Computed values

Cl1 Co1 F1 in P21/m, spiral order, spins rotating in 90° steps
functional: HSE06 hybrid DFT
total magnetic moment per atom: 0.0 μB/atom

Fe-Co-Pt-Ni compound Fe3CoPt2Ni2 in Pmmm
functional: optPBE-vdW
total magnetic moment per atom: 1.5 μB/atom

As1 C2 Fe4 Se1 in P-6m2
functional: GAM
remark: doubtful: it relaxed to a cell whose proportions differ from the given one's by over 8%
total magnetic moment per atom: 0.8 μB/atom

Br1 Eu2 H3 in P-3m1
functional: revPBE0
total magnetic moment per atom: 2.3 μB/atom

Fe4CoPd2Ni in I4/mmm, +1.2% biaxial strain in the (001) plane
functional: DFT-LDA
total magnetic moment per atom: 1.7 μB/atom

bcc Fe in Im-3m, spins parallel
functional: DFT-LDA
total magnetic moment per atom: 2.0 μB/atom
experiment: Fe (Im-3m): saturation moment per atom = 2.216 μB (extrapolated to 0 K)

U-Au compound UAu2 in Cmmm, +2% equibiaxial strain in (001)
functional: DFT-LDA
total magnetic moment per atom: 0.0 μB/atom

manganese cobalt germanide MnCoGe in P63/mmc, -2.25% strain along the [11-20] axis, no transverse cell relaxation
functional: DFT (PBEsol)
total magnetic moment per atom: 0.9 μB/atom
experiment: unstrained MnCoGe (Ni2In type, P63/mmc): saturation moment per atom = 0.92 μB (approximate)